Computed values

1. h-BN (space group P63/mmc), silicon-beryllium pair (SiB–BeB), at the measured lattice, charge -1, spin 1/2, about C1 symmetry, nucleus: Si with 3 N at 1.66 to 1.70 Å, part of the defect and with the most spin: DD-PBE0 on HSE06 geometries (remark: this charge is never the stable one) atomic spin population (Voronoi partitioning) 0.566 electrons
2. monoclinic HfO2 (space group P21/c), vacancy-niobium pair (VO–NbHf), charge 0, spin 1/2, on the O site with 4 Hf at a mean 2.20 Å, about C1 symmetry, nucleus: Hf with 7 O at 2.04 to 2.26 Å, 3.32 Å from the atom with the most spin: r2SCAN on HSE06 geometries atomic spin population (Voronoi partitioning) 0.002 electrons
3. diamond cubic Si, manganese-gallium pair (Mn_i–Ga_Si), charge 0, spin 2, about Cs symmetry, nucleus: Mn with 9 Si at 2.45 to 2.80 Å and 1 Ga at 2.49 Å, part of the defect and with the most spin: PBEsol on HSE06 geometries atomic spin population (Voronoi partitioning) 3.168 electrons
4. zinc-blende SiGe (space group F-43m), P on Ge's site next to P on Si's site, an ordered alloy, charge +1, spin 1/2, about C3v symmetry, nucleus: Si with 4 Ge at 2.39 to 2.40 Å, 3.87 Å from the atom with the most spin, mean of 3 alike: r2SCAN on HSE06 geometries atomic spin population (Voronoi partitioning) 0.020 electrons